Relaxed structures from a DFT study of the aqueous cleavage of the Si-O bond of SiH2(GeH3)-OH (a cluster model of SiGe) by F⁻; 3 further explicit waters

They can include metastable forms and fragments. Learned potentials proposed many of the starting structures.

The reactants' complex (1 F, 1 Ge, 12 H, 4 O and 1 Si atoms, charge -1, singlet), relaxed in B3LYP-D4 in a continuum of water:
19
pbc="F F F"
Ge -1.325 -1.016 1.378
Si -1.87 -0.281 -0.836
O -0.521 0.02 -1.747
F 1.118 1.621 -0.73
O 1.492 -1.999 -1.46
O -0.349 2.894 1.021
O 2.531 -0.212 0.452
H -2.615 -1.302 2.181
H -0.519 0.042 2.161
H -0.49 -2.313 1.354
H -2.627 -1.347 -1.541
H -2.739 0.925 -0.748
H 0.144 0.693 -1.369
H 1.955 -1.477 -0.767
H 0.749 -1.41 -1.704
H -0.659 2.201 1.622
H 0.22 2.411 0.363
H 2.036 0.541 0.022
H 3.469 0.009 0.349

The products' complex (1 F, 1 Ge, 12 H, 4 O and 1 Si atoms, charge -1, singlet), relaxed in B3LYP-D4 in a continuum of water:
19
pbc="F F F"
Ge -1.063 1.276 -1.176
Si -2.329 0.975 0.829
O -0.571 -2.261 0.364
F -1.313 0.681 2.089
O 1.658 0.821 1.935
O 1.841 -1.262 0.372
O 2.41 -0.488 -2.054
H 0.229 2.053 -0.872
H -1.92 2.093 -2.164
H -0.709 -0.072 -1.827
H -3.069 2.203 1.206
H -3.261 -0.175 0.774
H 0.374 -1.884 0.362
H -0.96 -1.947 -0.465
H 0.705 0.886 2.103
H 2.473 -1.921 0.694
H 1.749 0.001 1.341
H 2.198 -0.8 -1.108
H 1.56 -0.18 -2.401
